DFT results

compound  case  functional  remark  reaction barrier with respect to the adsorbed initial state [eV]  ΔE‡ relative to separated reactants [eV]  activation barrier for the reverse reaction [eV]  largest energy rise from any state to any later state along the reaction coordinate [eV]
(11-20) surface of 4H-SiC with H adsorbed on the remaining sites  reaction SiH3CH3(g) → SiH2CH3* + H* (dissociative adsorption; SiH2CH3 goes to the C atom and H to the Si atom) at two bonded surface atoms (bare Si and bare C), 1.07 nm² supercell  RPBE//r2SCAN+rVV10  r2SCAN+rVV10 missed its lab check on barriers  0.26  0.37  2.02  0.37